Simulation summary

| Compound | Case | Functional | Remark | Post-adsorption work function φ [eV] |
|---|---|---|---|---|
| bare (010) surface of NiSi (space group Pnma, b < a and b < c) | intact adsorbed SiMe3(OH), coverage 0.89 per nm² | r2SCAN on r2SCAN+rVV10 geometries | the thin slab distorts; the surface is metastable, as it has a lower form | 3.65 |
| Al(111) (clean surface) | adsorbed product of the step CoCp(CO)2 → Co(C5H5)(CO)* + CO*, coverage 0.91 per nm² | r2SCAN on r2SCAN+rVV10 geometries | the product may have lower forms | 3.68 |
| bare Ta(110) | adsorbed product of the step Mo(CO)6 → Mo(CO)5* + CO*, coverage 0.81 per nm² | r2SCAN on r2SCAN+rVV10 geometries | the product may have lower forms | 5.04 |
| Mo(110) with half a monolayer of O adsorbed at three-fold hollows in a (2×1) pattern | adsorbed product of the step MoO2Cl2 → MoO2Cl* + Cl*, coverage 0.89 per nm² | r2SCAN on r2SCAN+rVV10 geometries | the product may have lower forms | 5.49 |